Calculated properties

compound & symmetry & case & functional & result \\
\hline
CdHgSeTe & Pmm2 & - & PET-OMat-S (machine-learned potential) & formation enthalpy -0.35 eV atom⁻¹ \\
S$_{4}$SnTi & - & 2D sheet, +3% uniaxial strain along a shortest lattice vector, other dimensions held & GGA-PBEsol & CBM depth below vacuum 6.39 eV \\